compound & space group & system & method & magnetic moment [μB per atom] \\
\hline
Cu4Ni4Pt (100) & I4/mmm & 3.8 Å film & HSE06 hybrid DFT & 0.46 \\
CuNi3Co2 (0001) & P-3m1 & 6.1 Å film & r2SCAN meta-GGA & 1.02 \\